eulytite-type bismuth germanate (100) with a 4H silicon carbide (11-20) overlayer by r2SCAN+rVV10 with HSE06 band edges (remark: this method missed its lab check) -> conduction-band offset (film minus the substrate) -0.29 eV
Cr2AsO6 (space group P4_2/mnm, #136) by HSE -> maximum absolute site-projected moment within Cr spheres 2.49 Bohr magnetons
α-gallium orthophosphate (space group P3_121, #152), T = 300 K by r²SCAN -> lattice thermal conductivity (κ_l) along [100] 3.9 W/m-K, κ_lat (b axis) 3.9 W/m-K, lattice thermal conductivity κ_l in the c direction 7.1 W/m-K
La6Ir3Au2 (space group C2/m, #12), 197Au Mössbauer spectroscopy by r²SCAN -> Au quadrupole splitting 0.26 mm/s, V_zz(Au) 2.41 ×10²¹ V/m², EFG asymmetry parameter η at the Au site 0.45
LaHgSi (space group Cmcm, #63) by r²SCAN -> EFG asymmetry parameter η at the La site 0.40, V_zz(Hg) -1.56 ×10²¹ V/m², EFG asymmetry parameter η at the Hg site 0.62
ordered IrTeBr0.5Cl0.5 (space group Pmm2, #25) by r2SCAN+rVV10 -> luminous transmittance of a 10 nm thick film 52 %
Ag3VSe3S (space group R3m, #160), conduction electrons by HSE06 with spin–orbit coupling (remark: The electrons are so heavy that they may hop rather than move in bands, which the calculation assumes) -> Seebeck coefficient at 300 K and a carrier concentration of 1e+18 cm⁻³ -777 μV K⁻¹, Seebeck coefficient at 300 K and a carrier concentration of 1e+19 cm⁻³ -578 μV K⁻¹, Seebeck coefficient at 300 K and a carrier concentration of 1e+20 cm⁻³ -382 μV K⁻¹, Seebeck coefficient at 300 K and a carrier concentration of 1e+21 cm⁻³ -195 μV K⁻¹
Pd3Pt5 (space group P4/mmm, #123) by r²SCAN -> universal anisotropy factor A_U 0.81